Calculated properties

At the rev-vdW-DF2 level, Cu_2 cluster on low-cristobalite SiO2(101) with 4.9 single silanol groups per square nanometre (lowest form found, unreacted with the surface) (remark: the same calculation in r2SCAN+rVV10 missed its lab check; the intact adatom is only metastable) shows a cluster binding energy per atom vs. separated adatoms on the surface (positive = bound) of 1.16 eV and an energy to remove one atom from the cluster as an isolated adatom of 2.33 eV. According to r²SCAN on r²SCAN+rVV10 geometries, the reaction P=O + H2 → P(H)-OH of one molecule with one P=O bond in borophosphosilicate glass with a 3:2:14 molar ratio of boron to phosphorus to silicon (model composition Si28B6P4O75) (at one 1.45 Å bond picked as typical, with the attacked P bonded to O at 1.45, O at 1.56, O at 1.56 and O at 1.58 Å, and the double bond's O to 1 P) (remark: barely checked against measurements; the glass is a bond-switching model; probably about 0.2 eV too low, to judge by coupled cluster on molecules) has a TS energy (relative to the isolated molecule and bare glass) of 2.26 eV and an ETS − E(lowest state of the molecule beside the bond) of 1.89 eV. At the r2SCAN meta-GGA level, a free-standing 1.11 nm thick (001) film of NiSi [Pnma] (16 atomic layers, both faces Si-terminated and cut 0.59 Å above the next Ni layer, with 5.9 O atoms/nm² adsorbed in an ordered layer on the top face) shows an O height above the topmost atom of the film of 0.76 Å and a minimum distance between adsorbed O and its nearest Si neighbor of 1.60 Å. At the LAK on r²SCAN geometries level, an H atom (of a hydroxyl; nearest O at 0.984 and 1.82 Å; its O has Zn at 1.96 Å (which has 4 O), Zn at 2.06 Å (4 O), In at 2.22 Å (6 O)) at interstitial H (charge +1; as a hydroxyl; nearest metals Zn at 2.4 Å, Zn at 2.4 Å, In at 2.7 Å, In at 2.9 Å and Ga at 3.0 Å) in amorphous multicomponent oxide with In, Ga and Zn cations in a mole ratio of 3:1:1 (remark: such values missed their lab check, which had only other elements; a learned potential made the glass) shows a ²H quadrupole coupling constant C_Q of 0.234 MHz and an electric field gradient asymmetry parameter of 0.06. According to r2SCAN meta-GGA, an O vacancy with added H near the interface of orthorhombic Hf0.5Zr0.5O2(100) on amorphous Al2O3 (0.7 Å into the amorphous Al2O3 from interface 1) (remark: one site in one model; a metastable level in HSE06; the passivant doesn't stay bonded at the defect; its depth differs with its charge; the same calculation in HSE06 missed its lab check) has an ε(+3/+2) above the valence band of orthorhombic-phase Hf0.5Zr0.5O2 of 3.36 eV. At the r²SCAN+rVV10 level, a ferroelectric Pca2_1 Hf0.5Zr0.5O2(111) film sandwiched between Ru(0001) electrodes under short-circuit conditions (6 cation planes thick, ordered alloy, hcp Ru strained to fit the film, abrupt single-domain model, polarization counted from cubic fluorite, with Sr in place of all the outermost cations and 1 O removed for each outermost cation at its top interface, polarized away from the top interface, polarity named as it started, at the interface that the polarization points toward) (remark: not checked against measurements; the film didn't stay uniform, so its phase and any polarization are only the starting ones) shows an interfacial O–Ru contact density (O in the film, Ru in the electrode) of 6.6 per nm², a length of the shortest contact between oxygen in the film and ruthenium in the electrode of 2.04 Å, an average O(film)–Ru(electrode) bond length of 2.08 Å, an interfacial Zr–Ru contact density (Zr in the film, Ru in the electrode) of 17.7 per nm², a length of the shortest contact between zirconium in the film and ruthenium in the electrode of 2.99 Å and an average Zr(film)–Ru(electrode) bond length of 3.43 Å. At the DD-PBE0 on HSE06 geometries level, the Au–Fe complex (Au(Si)–Fe(i)) in diamond cubic Si (charge +1, spin 1, about Cs symmetry, nucleus: Si with 4 Si at 2.34 to 2.36 Å, 5.93 Å from the atom with the most spin) (remark: may be spin-contaminated; the isotropic part lacks core polarization) shows a ²⁹Si isotropic hyperfine coupling constant of 5.71 MHz and an anisotropic ²⁹Si hyperfine constant b (A∥ = a + 2b) of 1.88 MHz. At the HSE06 ΔSCF on r²SCAN+rVV10 geometries level, a surface In atom (bonded to 5 O, and to O of the adsorbate; 1.4 Å below the adsorbate-free surface's top heavy atom; one of 2 alike) beside reacted hexafluoroacetylacetone (enol) (split into C5HF6O2 (on In) and H (on O)) on hydroxyl-terminated bixbyite In2O3(111) with 3.4 bridging OH groups per square nanometer (coverage 0.56 per nm²) (remark: its lab check passed, but had no case like this; other products may be lower) shows an In 3d5/2 core-level shift with respect to the substrate line of 0.31 eV.